Calculated properties

Compound & Symmetry & Method & Result \\
\hline
PdAgSn2 & P-3m1 & DFT-r2SCAN & electric field gradient (EFG) V_zz at tin nuclei 5.22 ×10²¹ V/m²; electric field gradient asymmetry η at the tin nucleus 0.00 \\
LaAg9Zn3 & C2/m & DFT-r2SCAN & electric field gradient (EFG) V_zz at lanthanum nuclei 1.52 ×10²¹ V/m²; electric field gradient asymmetry η at the lanthanum nucleus 0.13; absolute value of eQV_zz/h at the lanthanum nucleus 7.58 MHz; highest nuclear quadrupole resonance frequency of lanthanum 1.62 MHz \\
Zn2Mg3Ca3 & P-62m, no. 189 & DFT-r2SCAN & electric field gradient (EFG) V_zz at calcium nuclei 1.75 ×10²¹ V/m²; electric field gradient asymmetry η at the calcium nucleus 0.16; absolute value of eQV_zz/h at the calcium nucleus 1.72 MHz; highest nuclear quadrupole resonance frequency of calcium 0.369 MHz; electric field gradient (EFG) V_zz at magnesium nuclei 1.46 ×10²¹ V/m²; electric field gradient asymmetry η at the magnesium nucleus 0.41 \\
PtRuY4 & C2/c, no. 15 & DFT-r2SCAN & electric field gradient (EFG) V_zz at ruthenium nuclei -13.8 ×10²¹ V/m²; electric field gradient asymmetry η at the ruthenium nucleus 0.39; absolute value of eQV_zz/h at the ruthenium nucleus 153 MHz; highest nuclear quadrupole resonance frequency of ruthenium 44.7 MHz \\